[r2SCAN+rVV10] shorted MIM capacitor with a wurtzite Al₀.₆₇Sc₀.₃₃N(0001) dielectric and Ir(111) electrodes, 8 cation planes thick, ordered alloy with zigzag chains of the rarer cation, fcc Ir strained to fit the film, abrupt single-domain model, polarized from bottom to top, with one N moved from the film's outermost layer into the electrode at the top interface, one per 55 Å², neutral cell, planes counted from the interface that the polarization points away from (remark: not checked against measurements): DOS(EF) of cation plane 7 = 0.0075 per eV per cation, DOS(EF) of cation plane 8 = 0.037 per eV per cation
[HSE] w-AlN, vacancy–sulfur defect pair (V_{N}–S_{N}), charge +1, spin 1/2, about C1 symmetry, nucleus: Al with 3 N at 1.87 to 1.89 Å, 3.12 Å from the atom with the most spin (remark: the isotropic part lacks core polarization): principal ²⁷Al hyperfine coupling of smallest magnitude = 143 MHz, intermediate-magnitude principal value of the ²⁷Al hyperfine tensor = 145 MHz, largest-magnitude principal value of the ²⁷Al hyperfine tensor = 184 MHz